Computed values

InAl₂BP₄ (R3m) was studied in PET-MAD-S 1.6 (machine-learned potential), where its lowest zone-centre optic mode frequency (negative when imaginary) equals 58.71 cm⁻¹.

HfSiO₄ (F4̄3m) was studied in GGA-PBEsol, where its lowest zone-centre optic mode frequency (negative when imaginary) equals 54.32 cm⁻¹, its mean clamped-ion dielectric constant equals 2.243, its mean long-wavelength refractive index equals 1.498 and its extraordinary minus ordinary refractive index equals 0.000. Experiment gives HfSiO4 (phase not stated) an electronic permittivity of 3.8.

Ga₃P₂As (P3m1) (+1.5% [0001] uniaxial strain) was studied in LDA, where its lowest zone-centre optic mode frequency (negative when imaginary) equals 63.85 cm⁻¹.

wurtzite MgO (P6₃mc) (ε_biax = -3% in the (112̄0) plane) was studied in MACE-MPA-0 (machine-learned potential), where its lowest zone-centre optic mode frequency (negative when imaginary) equals 181.5 cm⁻¹.

A nanosheet of Sb₂SeTe₂ was studied in PW91, where its lowest zone-centre optic mode frequency (negative when imaginary) equals 42.18 cm⁻¹.

4H-Ge (P6₃/mmc) ((0001) plane strained biaxially by +2%, remaining dimensions unchanged) was studied in PW91, where its lowest zone-centre optic mode frequency (negative when imaginary) equals 46.46 cm⁻¹.

Within PET-OMat-S (machine-learned potential), Ge5SiN8 (R-3m) is found to have a lowest zone-centre optic mode frequency (negative when imaginary) of 147.7 cm⁻¹.

Within r²SCAN, SrGaGeH (P3m1) is found to have a lowest zone-centre optic mode frequency (negative when imaginary) of 115.2 cm⁻¹.

Be (P6₃/mmc) was studied in r²SCAN, where its lowest zone-centre optic mode frequency (negative when imaginary) equals 477.8 cm⁻¹.

rutile ZnF₂ (P4₂/mnm) (+3% uniaxial deformation along [001], cell otherwise fixed) was studied in GGA-PBE, where its lowest zone-centre optic mode frequency (negative when imaginary) equals 84.80 cm⁻¹, its mean clamped-ion dielectric constant equals 2.553, its mean long-wavelength refractive index equals 1.598 and its extraordinary minus ordinary refractive index equals 0.040. As measured, unstrained ZnF2 (rutile, P42/mnm) has a refractive index of 1.497 (single crystal).

HfZrSn₂O₈ (Pmmm) was studied in PET-OMat-S (machine-learned potential), where its lowest zone-centre optic mode frequency (negative when imaginary) equals 17.62 cm⁻¹.

Within PET-OMat-S (machine-learned potential), Li₄GeSiSe₆ (Cm) is found to have a lowest zone-centre optic mode frequency (negative when imaginary) of 49.54 cm⁻¹.